Q: What does r2SCAN+rVV10 give for monoclinic C10H14O4 (space group C2)?
A: The C–H nearest-neighbor distance is 1.09 Å and the C–O nearest-neighbor distance is 1.40 Å.

Q: What does DFT-r2SCAN give for rhombohedral Nb3Co8Al (space group R3m)?
A: The shortest Co–Co distance is 2.36 Å, the Co–Al nearest-neighbor distance is 2.76 Å and the Nb–Co nearest-neighbor distance is 2.77 Å.

Task: estimate the DFT-r2SCAN result for tetragonal ScIr2Si2 (space group I4/mmm).
Answer: shortest Si–Si distance 2.32 Å, Ir–Si nearest-neighbor distance 2.37 Å and Sc–Si nearest-neighbor distance 3.06 Å

Q: What does r2SCAN+rVV10 give for orthorhombic Rb2NaNbSe4 (space group Fddd)?
A: The Nb–Se nearest-neighbor distance is 2.41 Å, the Na–Se nearest-neighbor distance is 2.84 Å and the Rb–Se nearest-neighbor distance is 3.50 Å.

Task: estimate the r2SCAN+U result for orthorhombic iron(II) sulfite (space group Pnma).
Answer: S–O nearest-neighbor distance 1.55 Å and Fe–O nearest-neighbor distance 2.09 Å

Q: What does DFT-r2SCAN give for monoclinic Nd2MgPtO6 (space group P2_1/c)?
A: The Pt–O nearest-neighbor distance is 2.02 Å, the Mg–O nearest-neighbor distance is 2.04 Å and the Nd–O nearest-neighbor distance is 2.36 Å.

Q: What does r2SCAN+rVV10 give for monoclinic K2PmDySe4 (space group P2/m)?
A: The Dy–Se nearest-neighbor distance is 2.88 Å, the Pm–Se nearest-neighbor distance is 2.94 Å and the K–Se nearest-neighbor distance is 3.25 Å.

Task: estimate the DFT-r2SCAN result for tetragonal YTiPd6 (space group P4/mmm).
Answer: shortest Pd–Pd distance 2.73 Å, Ti–Pd nearest-neighbor distance 2.73 Å and Y–Pd nearest-neighbor distance 2.83 Å